DFT results

RPBE//r2SCAN+rVV10 predicts that the reaction SiH3CH3(g) → SiH2CH3* + H* (dissociative adsorption) at two top atoms that surface each other across a trough (bare Si and bare Si) on Si(110) surface with all other surface sites capped by H (surface cell area 1.25 nm²) (remark: r2SCAN+rVV10 missed its lab check on barriers) has a barrier height referenced to the adsorbed state of 0.05 eV, an ETS relative to separated reactants of 0.27 eV, a reverse activation energy of 2.06 eV and an effective energy barrier (largest climb from any state to any later state on the path) of 0.27 eV.

r2SCAN+rVV10 gives the reaction triazole → C2H2N3* + H* (by N-H scission, opening one of the surface's Si-N bonds; triazole = 1,2,4-triazole) on non-crystalline Si₃N₄ with 4.3 surface NH₂ and 4.3 surface NH per square nanometer (1.16 nm² surface unit cell) (remark: this method missed its lab check on barriers; a lower path may exist; an unconfirmed saddle; its edge-sharing tetrahedra may be unusually reactive; one patch of a glass that a learned potential made; the slab has a lower form) a surface reaction barrier starting from the adsorbed state of 0.87 eV and an ETS relative to the separated reactants of -0.22 eV.

ωB97M-V//r2SCAN+rVV10 predicts that the reaction O-H* + MoOCl4 → O-MoOCl3* + HCl on α-cristobalite SiO₂(101) with 4.9 Q³ silanols per nm² (1.63 nm² surface unit cell) (remark: r2SCAN+rVV10 missed its lab check on barriers; a lower path may exist) has a surface reaction barrier starting from the adsorbed state of 0.92 eV and an ETS relative to the separated reactants of -0.05 eV.

HSE06-D3(BJ)//r2SCAN+rVV10 gives the reaction O-H* + Hf(MeCp)2Me2 → O-Hf(MeCp)Me2* + MeCpH (Hf(MeCp)2Me2 = dimethylbis(methylcyclopentadienyl)hafnium) on a-Al₂O₃ slab with 7.2 surface OH per nm² (2.22 nm² surface unit cell) (remark: r2SCAN+rVV10 missed its lab check on barriers; includes a surface proton's move; one patch of a glass that a learned potential made; the slab has a lower form) a surface reaction barrier starting from the adsorbed state of 0.97 eV.